Crystal; Space group; Theory; Volume per atom [Å3/atom]
CuWSi2; P6_3/mmc, No. 194; r2SCAN meta-GGA; 15
VSnPt2Se6; Pnnm, No. 58; r²SCAN+rVV10; 22
BeHgSe2; P3, No. 143; r²SCAN+rVV10; 23
YSbSe4; P21/m; r²SCAN+rVV10; 26